Simulation summary

We ran RPBE//r²SCAN+rVV10 on a neutral Ge atom on Ga's site in H-precovered GaN(000$\bar{1}$) (75% H coverage of the top-layer atoms, lateral cell area 1.05 nm²) (remark: r2SCAN+rVV10 missed its lab check; its electronic state is in doubt; the polar slab has an unscreened field) and found that its segregation energy from the 6th to the 2nd atomic layer, negative if favorable is -0.03 eV.
We ran rev-vdW-DF2//r²SCAN+rVV10 on a neutral Sb atom on Ge's site in bare Ge(111)-(2×2) surface with adatoms (surface supercell of 1.66 nm²) (remark: r2SCAN+rVV10 missed its lab check; its electronic state is in doubt) and found that its segregation energy from the 6th to the 2nd atomic layer, negative if favorable is -0.57 eV.